[r2SCAN] Pd₃Zn (space group No. 194): average interband dielectric loss factor ε″ over the 800–2500 nm band = 38
[r2SCAN] AgAuLa₂Rh (space group No. 11): density of states at the Fermi level with spin-orbit coupling = 0.71 per eV per atom
[r2SCAN] YRu2SiC (space group Cmcm): Y 4d orbital occupancy per atom = 2.0, Ru 4d orbital occupancy per atom = 7.3, band center ε_4d − EF of occupied Ru states = -3.04 eV, Si 3p orbital occupancy per atom = 2.8, band center ε_3p − EF of occupied Si states = -3.73 eV, C 2p orbital occupancy per atom = 3.0
[r2SCAN+rVV10 shifted to the HSE06 gap] In₃S₆Sb (space group No. 11): calculated absorption onset relative to the band gap = 0.15 eV, direct absorption onset at α = 10 μm⁻¹ = 2.67 eV, α at 589 nm (direct transitions only) = 0.00 per μm, ideal solar cell efficiency η (thickness L = 0.5 μm, direct absorption) = 13.2 %